DFT (r2SCAN) predicts that a neutral Sb-on-In antisite defect (site 5 of 5) in triclinic Al3 As6 In5 Sb2 in P1, No. 1 (32-site supercell, all Δμ = 0 relative to the elemental phases) has a defect formation energy of 2.1 eV.

DFT (PBEsol) gives a neutral Ge vacancy (site 3 of 6) in SnGe3 in R3m (32-atom cell, Ge-rich) a defect formation energy of 2.2 eV.

DFT (r2SCAN) gives a neutral O vacancy (site 8 of 8) in SrCa3Sn4O12 in Pm (40-atom cell, from the pure elements) a defect formation energy of 4.8 eV.

r²SCAN+D4 predicts that a neutral La-on-Al antisite defect (4-fold site) in tetragonal Al3 Ga1 La1 in I4mm, No. 107 (45-site supercell, all Δμ = 0 relative to the elemental phases) (remark: doubtful: it includes the strain energy of another functional's geometry) has a defect formation energy of 1.6 eV.

r²SCAN+D4 predicts that a neutral In vacancy (site 1 of 6) in monoclinic As4 In6 N1 P1 in Pm, No. 6 (24-site supercell, all Δμ = 0 relative to the elemental phases) has a defect formation energy of 3.8 eV.

WC gives a neutral Ba vacancy in LiBa2PtO6 in Fm-3m (40-atom cell, from the pure elements) (remark: doubtful: it includes the strain energy of another functional's geometry) a defect formation energy of 9.7 eV.

optB88-vdW gives a neutral Se vacancy (next to 1 Pd and 2 Sn) in monoclinic Pd1 Se4 Sn1 in C2/m, No. 12 (36-site supercell, all Δμ = 0 relative to the elemental phases) (remark: doubtful: it includes the strain energy of another functional's geometry) a defect formation energy of 1.3 eV.

r²SCAN+SOC predicts that a neutral Ca interstitial in CaLaPt4Sn2 in P-6m2 (32-atom cell, from the pure elements) (remark: doubtful: it includes the strain energy of another functional's geometry) has a defect formation energy of 0.5 eV.

PET-OMat-S (machine-learned potential) gives a neutral Co vacancy in FeCo2S4 in I41/amd (28-atom cell, from the pure elements) a defect formation energy of 1.8 eV.

r²SCAN+D3(BJ) gives a neutral Te vacancy (site 1 of 3) in triclinic S1 Te3 Zn4 in P1, No. 1 (32-site supercell, all Δμ = 0 relative to the elemental phases) a defect formation energy of 3.2 eV.

PET-OMat-S (machine-learned potential) gives a neutral Li interstitial defect in half-Heusler NbIrGe (24-site supercell, all Δμ = 0 relative to the elemental phases) a defect formation energy of -0.4 eV.

r²SCAN+SOC predicts that a neutral Pt vacancy in trigonal Ir1 Mg3 Pt2 Y3 in P31m, No. 157 (27-site supercell, all Δμ = 0 relative to the elemental phases) (remark: doubtful: it includes the strain energy of another functional's geometry) has a defect formation energy of 3.0 eV.

DFT (PBEsol) gives a neutral Co vacancy in cubic Co4 Cu1 Ta1 in F-43m, No. 216 (24-site supercell, all Δμ = 0 relative to the elemental phases) a defect formation energy of 1.4 eV.

DFT (PBEsol) predicts that a neutral Pt vacancy in tetragonal Mo1 Pt4 Rh4 in I4/mmm, No. 139 (27-site supercell, all Δμ = 0 relative to the elemental phases) has a defect formation energy of 2.0 eV.

DFT (PBEsol) gives a neutral La-on-Ca antisite defect (next to 12 Ca) in rhombohedral Ca3 La2 in R-3m, No. 166 (35-atom host supercell, Ca-rich regime) a defect formation energy of 0.4 eV.

DFT (PBEsol) predicts that a neutral C vacancy (next to 2 Ta and 4 Ti) in rhombohedral C2 Ta1 Ti3 in R-3m, No. 166 (24-site supercell, all Δμ = 0 relative to the elemental phases) has a defect formation energy of 2.9 eV.

HSE06+D3(BJ) predicts that a neutral O vacancy (site 3 of 4) in monoclinic Cu1 I2 O6 in P2_1/m, No. 11 (36-site supercell, all Δμ = 0 relative to the elemental phases) (remark: doubtful: it includes the strain energy of another functional's geometry) has a defect formation energy of 2.0 eV.

DFT (PBEsol) predicts that a neutral C vacancy (site 3 of 5) in monoclinic C5 Ge1 Si6 in Pm, No. 6 (24-site supercell, all Δμ = 0 relative to the elemental phases) has a defect formation energy of 3.0 eV.

MACE-MPA-0+D3(BJ) (machine-learned potential) gives a neutral Se-on-S antisite defect (site 4 of 6) in trigonal S6 Se4 Sn3 Ti2 in P3m1, No. 156 (45-site supercell, all Δμ = 0 relative to the elemental phases) a defect formation energy of 0.3 eV.

PET-OMAD-S (machine-learned potential) predicts that a neutral In vacancy in Pt5InGe in P4/mmm (28-atom cell, from the pure elements) has a defect formation energy of 3.1 eV.

SOGGA11 predicts that a neutral Pd vacancy in Ca2PdCuAl4 in Amm2 (32-atom cell, from the pure elements) (remark: doubtful: it includes the strain energy of another functional's geometry) has a defect formation energy of 2.5 eV.

DFT (PBEsol) gives a neutral B interstitial defect in rhombohedral C5 Hf2 Mo1 Ti2 in R-3m, No. 166 (40-site supercell, all Δμ = 0 relative to the elemental phases) a defect formation energy of 2.1 eV.

hybrid DFT (HSE06) predicts that a neutral Sn vacancy in tetragonal Sn1 Ta3 V4 in P4/mmm, No. 123 (32-site supercell, all Δμ = 0 relative to the elemental phases) (remark: doubtful: it includes the strain energy of another functional's geometry) has a defect formation energy of 4.8 eV.

MACE-MPA-0 (machine-learned potential) gives a neutral N vacancy (site 2 of 6) in trigonal Mo1 N6 W5 in P3m1, No. 156 (48-site supercell, all Δμ = 0 relative to the elemental phases) a defect formation energy of 2.0 eV.